Relaxed structures from a DFT study of the recoil ejection of F from the surface of initially bare Mo(100), then modified (added F: 2.5 per nm²)

They can include metastable forms, forms that only their symmetry keeps from distorting, and reference structures, such as a clean host or a free molecule. Many lattices were held, and may come from another functional. Learned potentials proposed many of the starting structures, and made any amorphous part.

A slab (2 F and 56 Mo atoms), relaxed in r2SCAN with the first 16 atoms held:
58
Lattice="8.8926 0 0 0 8.8926 0 0 0 25" pbc="T T F"
Mo 2.223 0 2
Mo 6.67 0 2
Mo 0 2.223 2
Mo 4.446 2.223 2
Mo 2.223 4.446 2
Mo 6.67 4.446 2
Mo 0 6.67 2
Mo 4.446 6.67 2
Mo 0 0 3.572
Mo 4.446 0 3.572
Mo 2.223 2.223 3.572
Mo 6.67 2.223 3.572
Mo 0 4.446 3.572
Mo 4.446 4.446 3.572
Mo 2.223 6.67 3.572
Mo 6.67 6.67 3.572
Mo 0 2.228 5.121
Mo 4.443 2.226 5.116
Mo 2.223 4.441 5.116
Mo 6.671 4.44 5.115
Mo 4.448 6.676 5.116
Mo 8.891 6.676 5.12
Mo 2.222 8.887 5.122
Mo 6.672 8.889 5.12
Mo 0.002 0.003 6.706
Mo 2.222 2.221 6.71
Mo 6.668 2.224 6.707
Mo 0 4.444 6.706
Mo 4.443 4.444 6.704
Mo 2.223 6.671 6.706
Mo 6.672 6.668 6.706
Mo 4.447 8.89 6.706
Mo 6.67 4.45 8.249
Mo 6.669 0.017 8.252
Mo 4.449 2.202 8.252
Mo 8.879 2.225 8.261
Mo 2.207 4.441 8.251
Mo 0.011 6.674 8.253
Mo 4.45 6.667 8.256
Mo 2.235 8.885 8.266
Mo 2.203 2.215 9.834
Mo 4.434 4.424 9.796
Mo 6.692 6.693 9.827
Mo 0.019 0.015 9.854
Mo 4.462 0.01 9.868
Mo 6.649 2.224 9.872
Mo 8.86 4.469 9.86
Mo 2.242 6.615 9.865
Mo 4.336 2.501 11.327
Mo 8.773 2.528 11.295
Mo 6.617 4.327 11.324
Mo 4.492 6.804 11.321
Mo 0.041 6.937 11.276
Mo 2.333 8.572 11.292
Mo 6.744 8.672 11.269
Mo 2.254 4.123 11.353
F 5.554 5.56 12.734
F 3.366 3.4 13.021
